DFT results

Compound & Symmetry & Case & Method & Remark & EA [eV] \\
\hline
Al2PAs & Pmn21 & (100) surface, 3.9 Å film & hybrid DFT (HSE06) & - & 3.47 \\
Al2VO5 & Cmcm & (001) surface, 9.6 Å film & DFT (PBEsol) & - & 4.54 \\
In2SnO5 & Cmcm & (001) surface, 5.2 Å film & DFT (r2SCAN) & - & 4.45 \\
SnGe$_2$(101) & I4$_1$/amd, no. 141 & d$_{slab}$ = 8.2 Å, hydrogen termination & DFT (r2SCAN) & - & 4.03 \\
RbLi2InCl6 & R-3 & (11-20) surface, 12.7 Å film & HSEsol+SOC & - & 3.55 \\
HgCu$_2$SiSeTe$_3$(010) & Cm, no. 8 & 4.3 Å thick film & DFT-LDA & doubtful: the cells may differ in a second way, such as a distortion that only some of them made, so their differences needn't come from the stated change & 4.63 \\
ordered BeHg$_{0.5}$Zn$_{1.5}$S$_3$(100) & C2, no. 5 & 16.7 Å thick film & DFT (PBEsol) & - & 3.84 \\
Ga$_3$B$_2$P$_3$Sb$_2$(11$\bar{2}$0) & R3m, no. 160 & 7.5 Å thick film & vdW-DF2 & - & 4.46 \\
TcSrO$_3$(100) & C2/m, no. 12 & 12.2 Å thick film & r2SCAN+D3(BJ)-ATM & - & 2.95 \\
ordered GaSe$_{0.5}$S$_{0.5}$ & P$\bar{3}$m1, no. 164 & 2D form, number of layers: 2 & rev-vdW-DF2 & - & 4.38 \\
Ge6SiC & R3m & (11-20) surface, 3.8 Å film & HISS & doubtful: this k-mesh is coarse for a metal & 4.28 \\
TlK$_2$Cl$_3$(001) & Immm, no. 71 & 6.7 Å thick film & DFT (r2SCAN) & - & 1.06 \\